Simulation summary

We ran a tunnelling model on HSE06 with spin–orbit coupling on In substituting for Si in plane 4 (site 1, 4 Si neighbors) at the a-Ti0.50Si0.50/Si interface, sample 11 and found that its log₁₀[ρ_c/(Ω cm²)] is -9.09.

When the B-doped W Σ13(510) grain boundary (configuration 2, interstitial site 1) is calculated with PET-MAD (a learned potential), the segregation energy normalised per defect is -3.57 eV and the excess free volume is 0.314 Å.